Task: estimate the HSE06 result for Rb4Mg4Bi3As (I4mm, no. 107).
Answer: ΔE_mix vs. P4/nmm RbMgAs and P4/nmm RbMgBi 13.25 meV atom⁻¹

Task: estimate the HSE06 result for Rb2Mg2BiAs (Imma).
Answer: ΔE_mix vs. P4/nmm RbMgAs and P4/nmm RbMgBi 16.98 meV atom⁻¹